Calculated properties

transition-state theory on optB88-vdW//r2SCAN+rVV10 predicts that the reaction O-H* + RuCpEt(CO)2 → O-Ru(C5H5)(CO)2* + C2H6 (RuCpEt(CO)2 = dicarbonyl(cyclopentadienyl)(ethyl)ruthenium) at a full inhibitor layer of bis(dimethylamino)dimethylsilane (bound by SiMe2(NMe2)2 + H* → SiC4H12N* + C2H7N; 0.7 per nm²) on methylated a-SiO<sub>2</sub> slab modeling SiOCH, bearing 2.8 Si-CH<sub>3</sub> groups and 1.4 OH groups per nm² (A = 1.45 nm², P = 10 Pa) (remark: not checked against measurements; an unconfirmed saddle; one patch of a glass that a learned potential made; the separated products may be too high; the slab may have a lower form; with estimated vibrations) has a log10 of the net rate per site in s⁻¹, ignoring competing reactions (150 °C) of -16.9, a log10 of the net rate per site in s⁻¹, ignoring competing reactions (250 °C) of -13.9 and a log10 of the net rate per site in s⁻¹, ignoring competing reactions (350 °C) of -11.9.